Task: estimate the r2SCAN+U result for LiMoO₂ (space group C2/m, #12).
Answer: ΔE_hull 0.0 meV/atom and density ρ 5.53 g/cc